DFT results

## NaSbO3 in Fd-3m, element: Na, temperature: 600, vacancies: 2
PET-MAD corrected by r²SCAN, by classical dynamics results
remark: an upper limit
log10 of the Na tracer diffusion coefficient (or its upper bound) at 600 K with 2% Na vacancies, from MD with a DFT-corrected potential: -8.10 cm²/s
log₁₀ of the 600 K Na ionic conductivity σ (Na vacancy fraction 2%, may be an upper limit): -3.45 log₁₀ of S/cm

## MgNaSbO4 in P1, element: Na, temperature: 600, vacancies: 2
PET-MAD corrected by r²SCAN, by classical dynamics results
remark: an upper limit
log10 of the Na tracer diffusion coefficient (or its upper bound) at 600 K with 2% Na vacancies, from MD with a DFT-corrected potential: -6.11 cm²/s
log₁₀ of the 600 K Na ionic conductivity σ (Na vacancy fraction 2%, may be an upper limit): -1.21 log₁₀ of S/cm

## SnNa2TeO6 in P6322, element: Na, temperature: 600, vacancies: 2
PET-MAD corrected by r²SCAN, by classical dynamics results
log10 of the Na tracer diffusion coefficient (or its upper bound) at 600 K with 2% Na vacancies, from MD with a DFT-corrected potential: -5.75 cm²/s
log₁₀ σ_Na (ionic, 600 K, 2% of Na sites vacant, MD with DFT-corrected potential, value or upper limit): -0.77 S/cm
Arrhenius activation energy of sodium diffusivity with 2% of sodium sites unoccupied from MD simulations using a DFT-corrected machine-learning potential: 0.02 eV